Formula	Symmetry	Functional	Remark	ΔHf [eV per atom]
Fe7Co	R-3m	AM05	doubtful: it includes the strain energy of another functional's geometry	0.00
AgAuO₂Sr	C2/c	DFT (LDA)	-	-1.42